Simulation summary

r2SCAN+rVV10 gives La2NiSb2 in P63/mmc a nearest-neighbour bond length d(Ni–Sb) of 2.58 Å and a nearest-neighbour bond length d(La–Sb) of 3.23 Å.

r2SCAN+rVV10 predicts that Ca₂YSe₃ in P3̄m1 has a Ca 3d projected DOS at the Fermi level (states/eV per Ca atom) of 0.16, an Y 4d projected DOS at the Fermi level (states/eV per Y atom) of 0.84 and a Se 4p projected DOS at the Fermi level (states/eV per Se atom) of 0.039.

DFT (r2SCAN) gives Cs2RbScF6 in Fm-3m a formation energy per atom of -3.57 eV/atom.

r2SCAN+rVV10 gives Cs2Li2CeSe4 in C2/m an occupied Se 4p band center relative to the valence band maximum of -1.25 eV.